r2SCAN meta-GGA run on AgZn3GaS5 [C2221] finished: net spin moment = 0.0 μB per atom
r2SCAN+D4 run on Hg2SiO4 [Pbcn, No. 60] finished: net spin moment = 0.0 μB per atom